La on In's site in ZnInGaO4 (R3m) (ordered model, neutral, 1e20 defects/cm³, averaged over directions) was studied in PBEsol (partly with r2SCAN force constants) + T-matrix and Boltzmann transport (remark: the same calculation in r2SCAN missed its lab check; the real, disordered material conducts heat much less well), where its lattice contribution to the thermal conductivity at 200 K equals 33.7 W m-1 K-1, its lattice contribution to the thermal conductivity at 400 K equals 14.7 W m-1 K-1 and its lattice contribution to the thermal conductivity at 600 K equals 9.35 W m-1 K-1.